compound  space group  system  method  result
Lu(SeO3)F  P21/m  N on O's site, site 2e at 0.08 0.25 0.47  r2SCAN with HSE06 band edges  unpaired electrons (charge +1) 0.00; unpaired electrons (charge 0) 1; unpaired electrons (charge -1) 0.00
lanthanum(III) selenite (La2(SeO3)3)  Pnma  Zr-on-La substitution, under the most favorable growth conditions for the defect  r2SCAN with HSE06 band edges  formation energy with Fermi level at valence band top (charge +1) -0.35 eV; formation energy with Fermi level at valence band top (charge 0) 2.71 eV; formation energy with Fermi level at valence band top (charge -1) 5.34 eV; formation energy with Fermi level at valence band top (charge -2) 9.34 eV; formation energy with Fermi level at valence band top (charge -3) 12.94 eV